BeS in P63mc, substrate: Si(111) by r²SCAN+rVV10 => strain at the best simple match to Si(111) 12.0 %, strain at the best match to Si(111) that keeps its symmetry 3.0 %, strain at the best simple match to Si(111) that keeps its symmetry 12.0 %, smallest cell that fits Si(111) within 2% 90 Å²